r²SCAN+rVV10 predicts that initially bare HfO2(-111) (monoclinic phase) + 5.3 HCl/nm² adsorbed (in-plane supercell area: 1.31 nm2) (remark: a rebuilt layer, which a real surface needn't reach; from a provisional projection) has a mean H-O ICOHP (added H bonded to 1 O) of -8.87 eV and a mean H-O bond order ICOBI (added H bonded to 1 O) of 0.73.
r²SCAN+rVV10 gives initially bare α-Al2O3(0001), after adsorbing 10.2 HBr per nm² (1.37 nm² cell) (remark: a rebuilt layer, which a real surface needn't reach; from a provisional projection) a mean H-O ICOHP (added H bonded to 1 O) of -8.42 eV and a mean H-O bond order ICOBI (added H bonded to 1 O) of 0.68.